Computed values

With a mean-field microkinetic model on rev-vdW-DF2 (worse than guessing on published processes), we obtain for the Rh(acac)(CO)2/Al(CH3)3 thermal ALD process for Rh on Rh(111) (doses: 10 Pa for 2 s then 100 Pa for 10 s, with 5 s purges, acac: acetylacetonate) (remark: this model missed its lab check; the model has no sink for the precursor's carbon, so any that stays limits growth; saturation is unsure, as dense layers rebuild the surface; unlimited, CVD-like growth from an endless supply of gas, off the film's composition, with solid C favoured; the co-reactant alone keeps depositing its own metal) a net GPC (Rh, 300 °C) of 1.5 atoms/nm² and a net GPC (Rh, 400 °C) of 46 atoms/nm².